DFT results

formula & symmetry & method & ρ_calc [g/cc] & mean NN distance [Å] & unit cell dimension a [Å] & unit cell dimension c [Å] & ⟨d⟩ from the Cu site to its 8 NNs [Å] \\
\hline
rhombohedral Cu4 In3 Sb2 Sn3 & No. 160 & r2SCAN & 7.561 & 2.740 & 4.542 & 44.18 & 2.776 \\